Simulation summary

KMnF3 (I4/mcm) by DFT-HSE06 (remark: not the ground state) → calculated band gap 3.90 eV